Computed values

According to HSE06 hybrid DFT, Li2CdNiF6 in R3, #146 has a computed least direct gap of 5.64 eV.

According to r2SCAN+rVV10, C17H13CuN3O6 in C2, #5 has a computed least direct gap of 1.54 eV.

According to r2SCAN+rVV10, PaI4 in C2/c has a computed least direct gap of 0.93 eV and a computed band gap with spin-orbit coupling of 0.75 eV.

According to HSE06 hybrid DFT, CsTl2Zn2Cl7 in R32, #155 has a computed least direct gap of 4.93 eV, a computed band gap with spin-orbit coupling of 4.56 eV and a computed least direct gap with spin-orbit coupling of 4.66 eV.

According to HSE06 hybrid DFT, K2CeTe3O12 in R-3m, #166 has a computed least direct gap of 3.48 eV, a computed band gap with spin-orbit coupling of 3.45 eV and a computed least direct gap with spin-orbit coupling of 3.45 eV.

At the HSE06 hybrid DFT level, NaTm(SeO4)2 in P-1, #2 (remark: 4f levels left out) shows a computed least direct gap of 5.63 eV.

According to HSE06 hybrid DFT, Fr2NaIrF6 in Fm-3m, #225 has a computed least direct gap of 4.42 eV, a computed band gap with spin-orbit coupling of 4.11 eV and a computed least direct gap with spin-orbit coupling of 4.11 eV.

At the r2SCAN meta-GGA level, SmDyCF2 in P3m1, #156 (remark: 4f levels left out) shows a computed least direct gap of 1.40 eV.